In (110)/BeSe (110), lattice match 2; r2SCAN+rVV10; minimum distance across the interface d_min 2.61 Å; dipole-induced potential shift at the interface -0.554 eV
Zr2Si (101)/CaF2 (110); r2SCAN+rVV10 (remark: this method failed a lab check: work of separation); work of interfacial separation 0.947 J m⁻²